Calculated properties

DFT (LDA) gives MgBeC2N4 (C222, #21) (remark: doubtful: it includes the strain energy of another functional's geometry) an energy of mixing from BeCN2 and MgCN2 in the I-4m2 structure of -3.823 meV/atom.

DFT (PBEsol) gives MgBe3C4N8 (I222, #23) an energy of mixing from BeCN2 and MgCN2 in the I-4m2 structure of -5.984 meV/atom.